DFT results

compound & space group & case & method & remark & result \\
\hline
CoAg7 & Fm-3m, #225 & - & PET-OMat-S (machine-learned potential) & not the ground state & longitudinal wave velocity of the polycrystalline aggregate 3.527 km/s; transverse sound velocity v_t of the polycrystalline aggregate 1.570 km/s; Debye temperature (elastic) 204.9 K \\
Ca8Co & Fm-3m, #225 & - & DFT-r2SCAN & - & longitudinal wave velocity of the polycrystalline aggregate 4.083 km/s; transverse sound velocity v_t of the polycrystalline aggregate 2.206 km/s; Debye temperature (elastic) 217.2 K \\
SnAu & Pm-3m, #221 & - & DFT-PBEsol & - & longitudinal wave velocity of the polycrystalline aggregate 2.852 km/s; transverse sound velocity v_t of the polycrystalline aggregate 0.673 km/s; Debye temperature (elastic) 82.78 K \\
MoCo5 & Cmmm, #65 & fixed FeCo5 cell & DFT-r2SCAN & - & longitudinal wave velocity of the polycrystalline aggregate 6.460 km/s; transverse sound velocity v_t of the polycrystalline aggregate 3.481 km/s; Debye temperature (elastic) 520.5 K \\
ZrPtPb & F-43m, #216 & - & PET-OMAD-S (machine-learned potential) & - & longitudinal wave velocity of the polycrystalline aggregate 4.057 km/s; transverse sound velocity v_t of the polycrystalline aggregate 2.114 km/s; Debye temperature (elastic) 251.2 K \\
NbMnIrAl & F-43m & - & MACE-MPA-0 (machine-learned potential) & - & longitudinal wave velocity of the polycrystalline aggregate 5.104 km/s; transverse sound velocity v_t of the polycrystalline aggregate 2.572 km/s; Debye temperature (elastic) 352.3 K \\
Sr2ScCuO6 & Fm-3m, #225 & - & MACE-MPA-0 (machine-learned potential) & - & longitudinal wave velocity of the polycrystalline aggregate 6.430 km/s; transverse sound velocity v_t of the polycrystalline aggregate 3.521 km/s; Debye temperature (elastic) 504.9 K \\
RbKZnS & F-43m & - & DFT-PBEsol & - & longitudinal wave velocity of the polycrystalline aggregate 3.207 km/s; hole effective mass (harmonic mean over directions) 0.653 mₑ \\
BaCoZn3 & Pm-3m, #221 & - & SevenNet-l3i5 (machine-learned potential) & - & longitudinal wave velocity of the polycrystalline aggregate 3.891 km/s; transverse sound velocity v_t of the polycrystalline aggregate 2.036 km/s; Debye temperature (elastic) 242.8 K \\
B2 RuAl & Pm-3m & - & PET-OMAD-S (machine-learned potential) & - & longitudinal wave velocity of the polycrystalline aggregate 6.453 km/s; transverse sound velocity v_t of the polycrystalline aggregate 3.499 km/s; Debye temperature (elastic) 492.4 K \\
ZrRuFeGe & F-43m, #216 & - & DFT-PBEsol & - & longitudinal wave velocity of the polycrystalline aggregate 6.037 km/s; transverse sound velocity v_t of the polycrystalline aggregate 3.185 km/s; Debye temperature (elastic) 438.5 K \\
Sr2MnTaO6 & Fm-3m, #225 & - & DFT-PBEsol & doubtful: the cell is unstable against strain in DFT & longitudinal wave velocity of the polycrystalline aggregate 6.899 km/s; transverse sound velocity v_t of the polycrystalline aggregate 3.929 km/s; Debye temperature (elastic) 571.4 K \\
Rb4IrS4 & C2/m, #12 & fixed Cs4IrS4 cell & DFT-PBEsol & - & longitudinal wave velocity of the polycrystalline aggregate 2.288 km/s; transverse sound velocity v_t of the polycrystalline aggregate 1.284 km/s; Debye temperature (elastic) 131.0 K \\
ZrCo5 & F-43m, #216 & - & EAM (force field) & - & longitudinal wave velocity of the polycrystalline aggregate 5.606 km/s; transverse sound velocity v_t of the polycrystalline aggregate 2.750 km/s; Debye temperature (elastic) 395.4 K \\
Ni2Cu3 & Immm, #71 & - & DFT-r2SCAN & - & longitudinal wave velocity of the polycrystalline aggregate 5.459 km/s; transverse sound velocity v_t of the polycrystalline aggregate 2.748 km/s; Debye temperature (elastic) 412.4 K \\
MnF3 & Pm-3m, #221 & - & MACE-MPA-0 (machine-learned potential) & - & longitudinal wave velocity of the polycrystalline aggregate 6.448 km/s; transverse sound velocity v_t of the polycrystalline aggregate 3.524 km/s; Debye temperature (elastic) 471.9 K \\